Calculated properties

Compound; Symmetry; Case; Theory; Remark; Result
Ge2S3Sb; P-1, #2; neutral Sb-site vacancy, 36-atom simulation cell, with respect to the elemental phases; r2SCAN+rVV10; -; formation energy 0.24 eV
Hg2S2SeTe7Zn8; C2, #5; -; Stillinger-Weber (force field); -; "shear modulus (Hill average) 22.84 GPa; Young's modulus (Hill average) 61.08 GPa; highest zone-centre vibration of the computed cell 406.2 cm⁻¹; energy of mixing from HgZn4SSe4 and HgZn4STe4 in the I-4m2 structure 4.106 meV/atom; Poisson's ratio (Hill average) 0.337; longitudinal speed of sound in a polycrystal 3.920 km/s"
LaLuO3; R-3; (0001) surface, 10.2 Å film; r2SCAN+D3(BJ); -; ionization energy 2.79 eV
intermetallic Mg2Ga; P31c, #159; -; DFT (PBEsol); -; "lattice constant a 7.753 Å; lattice constant c 6.791 Å"
Sr2Zn4AlGe3 (strontium zinc aluminum germanide); P-4m2, #115; neutral Zn-site vacancy (site 1 of 3), cell size N_atoms = 30; AM05; -; density of states within about 0.4 eV of the Fermi level 0.290 states/eV per atom
intermetallic Be2Zr; P6/mmm, #191; (10-11) slab, 9.2 Å thick; r2SCAN+D3(BJ); -; calculated band gap 0.00 eV
Ba2FN; R-3m, #166; (10-10) slab, 5.7 Å thick; r2SCAN meta-GGA; -; work function 1.91 eV
S4TeZr; -; Sb at the S position (next to 2 Te and 1 Zr) in a sheet, site fraction 1/48; DFT (PBEsol); -; "calculated widest gap near the Fermi level 0.977 eV; calculated gap between filled and empty levels 0.000 eV"
Sn2NiF6 (tin nickel fluoride); P-3, #147; (10-10) slab, 5.1 Å thick; r2SCAN meta-GGA; -; surface energy 0.20 J/m²
FeIO6Sr; P312, #149; (11-20) slab, 7.8 Å thick; r2SCAN+rVV10; not the ground state; largest spin moment on one atom 2.866 μB
intermetallic Ta5Ru6Pt; Immm, #71; (001) slab, 12.7 Å thick; r2SCAN+SOC; -; density of states within about 0.2 eV of the Fermi level 0.620 states/eV per atom
benitoite-type BaO9Si4; -; H at the O position (3-fold site), site fraction 1/18; r2SCAN meta-GGA; -; "lattice constant a 6.578 Å; lattice constant c 9.322 Å; mean distance from the doped site to its 2 nearest neighbours 1.987 Å; change in volume per atom 2.534 %"
Mo8P5 (molybdenum phosphide); Pm, #6; As at the P position (site 3 of 5), site fraction 1/10; HSE06 hybrid DFT; -; density of states within about 0.4 eV of the Fermi level 0.430 states/eV per atom
intermetallic Y3Fe7Co2; C2/m, #12; -; HSE12s; -; "density of states within about 0.4 eV of the Fermi level 0.438 states/eV per atom; spin polarisation near the Fermi level -34.67 %; largest spin moment on one atom 3.102 μB"
AlNbO4; I41md; Cd substituting for Al, 1 in 6; DFT (PBEsol); -; substitution energy 6.91 eV
RaThN2 (radium thorium nitride); P6_3/mmc, #194; neutral Th-on-Ra antisite, 32-atom simulation cell, with respect to the elemental phases; HSE06 hybrid DFT; doubtful: it includes the strain energy of another functional's geometry; formation energy -1.37 eV
ZrFeNi2Pd2; Imm2; -; r2SCAN meta-GGA; -; mean distance from Pd to its 6 nearest neighbours 2.520 Å
Mo10B4AsP; I422; -; HSE06 hybrid DFT; -; calculated band gap 0.00 eV
intermetallic Sr5Mg; P-62m, #189; (10-10) slab, 12.1 Å thick; DFT (PBEsol); -; work function 2.57 eV
intermetallic Ru4Rh5; I4/mmm, #139; (110) slab, 11.3 Å thick; DFT (PBEsol); -; work function 5.24 eV
GePd4Pt4Si3; I4mm, #107; -; MACE-MPA-0 (machine-learned potential); -; volume 15.5 Å³ per atom
intermetallic Au4AgSn; -; (010) slab, slab thickness of about 13 Å, surface indexed in the ordered cell; HSE06 hybrid DFT; -; work function 4.70 eV
Mg2YSnN; P4/mmm; neutral Mg interstitial, 30-atom cell; HSE06 hybrid DFT; -; density of states within about 0.4 eV of the Fermi level 0.183 states/eV per atom
intermetallic Ag3Au3In2; C2, #5; -; TM; doubtful: it includes the strain energy of another functional's geometry; formation energy -0.13 eV per atom